Calculated properties

We ran ωB97M-V//r2SCAN+rVV10 on the reaction O-H* + HfCp2Cl2 → O-Hf(C5H5)2Cl* + HCl (HfCp2Cl2 = dichlorobis(cyclopentadienyl)hafnium) at a full inhibitor layer of bis(dimethylamino)dimethylsilane (bound by SiMe2(NMe2)2 + H* → SiC4H12N* + C2H7N; 2.1 per nm²), less one molecule per cell, on amorphous SiO2 with 4.1 OH per nm² (1.45 nm² cell) (remark: not checked against measurements; one patch of a glass that a learned potential made; the reference layer relaxed to a lower form; the slab has a lower form) and found that its ΔE‡ relative to the separated reactants is 0.17 eV, its ΔE‡ (from the adsorbed state) is 1.15 eV, its increase in TS energy caused by the inhibitor, relative to the uninhibited surface, each at its best site is 0.61 eV, its E(adsorbed products) − E(separated reactants) is -0.31 eV and its reaction energy between isolated reactants and isolated products is -0.13 eV.